First-principles data

trigonal GaAl₂P₂As in P3m1, #156, neutral Cu interstitial (Cuᵢ), 24-site supercell
functional: LDA
remark: doubtful
net spin moment of the cell: 0.000 μB
largest spin moment on one atom: 0.000 μB